crystal	space group	system	method	density of states within about 0.2 eV of the Fermi level [states/eV per atom]	energy relative to the unstrained cell [meV/atom]	mean in-plane stress, positive in tension [GPa]
PtPd2NiSi4	Pm	(001)-plane biaxial strain: -2.4%, cell clamped out of plane	PW91	0.277	18.97	-9.230